- Ni$_2$Th$_4$C$_5$ [Pmmm]: r²SCAN current spin polarization (I$_{maj}$ − I$_{min}$)/(I$_{maj}$ + I$_{min}$) 0.00 %, smallest unscreened plasma frequency for any polarisation direction 2.28 eV, maximum plasma frequency over all directions 3.82 eV, ρλ product 15.2 10⁻¹⁶ Ω m², resistivity times electron mean free path along the axis where the product is smallest 11.9 10⁻¹⁶ Ω m², ρλ figure of merit along the least favorable axis 28.1 10⁻¹⁶ Ω m²